DFT results

HSE run on Nb₁₁Mo (space group #65), (0 1 0) surface, 20.8 Å thick film finished: theoretical Eg = 0.0 eV
HSE03+SOC run on BaIrIn₂ (space group #63) finished: theoretical Eg = 0.0 eV
mBJ run on Ca₂CuSb (space group #139) (remark: doubtful: the gap is so narrow that the bands may be crossed or inverted) finished: theoretical Eg = 0.1 eV
optB88-vdW run on SrCu (space group R-3m) finished: theoretical Eg = 0.0 eV
AM05 run on SrMg₂PtGa, thin (100)-oriented layer, roughly 9 Å in thickness, outermost Ga sites occupied by In finished: theoretical Eg = 0.0 eV
HISS run on Ag₂GeTe₃ (space group #36), (1 1 0) surface, 13.2 Å thick film finished: theoretical Eg = 1.5 eV [measured: bulk Ag2GeTe3 (phase not stated): band gap = 0.25 eV (electrical)]
HSE run on RbNbAsO5Cl (space group P4/nmm), (100) surface, 6.7 Å film finished: theoretical Eg = 5.2 eV
PBEsol+DMFT run on ScRu₂Bi (space group #225), (1 1 0) surface, 6.8 Å thick film finished: theoretical Eg = 0.0 eV
HSE run on MnCoAlB₂ (space group #38) finished: theoretical Eg = 0.0 eV
GGA-PBEsol run on CoNiCu (space group #99), (1 1 0) surface, 3.5 Å thick film finished: theoretical Eg = 0.0 eV
r²SCAN run on Ru12Al2Ga (space group I4/m) finished: theoretical Eg = 0.0 eV
evGW0@PBEsol run on NbSe2H (space group R3m) finished: theoretical Eg = 2.1 eV